DFT results

At the r²SCAN with a full core hole level, an O atom (neighbours Ga at 1.86 Å (which has 5 O), Zn at 1.97 Å (4 O), Zn at 2.14 Å (5 O), In at 2.20 Å (5 O)) in a-InGaZnO4 (defect-free, melt-quenched sample 6, broadened by 1 eV, energy scale aligned to the experimental peak of ZnO) (remark: such values missed their lab check; a learned potential made the glass) shows an oxygen K-edge photoabsorption onset (defined by σ reaching 0.25 Mb) of 532.46 eV, a normalized first moment of the O K-edge XAS spectrum over 528–548 eV of 538.59 eV, a location of the 1st of 3 maxima in the O K-edge absorption cross-section of 535.0 eV, an O K-edge XAS peak position (peak 2 of 3) of 537.4 eV and a hν at O K-edge XAS peak 3 of 3 of 539.7 eV.